LDA gives WMoSe2S2 (P1) (remark: doubtful: it includes the strain energy of another functional's geometry) a formation energy from the elements of -0.86 eV per atom.

LDA predicts that Rb2AgBi (Cmcm) (remark: doubtful: it includes the strain energy of another functional's geometry) has a formation energy from the elements of -0.29 eV per atom.

WC predicts that CaNiCuSi (P63mc) (remark: doubtful: it includes the strain energy of another functional's geometry) has a formation energy from the elements of -0.46 eV per atom.

PBEsol gives SrMgAg5 (I-4m2) a formation energy from the elements of -0.21 eV per atom.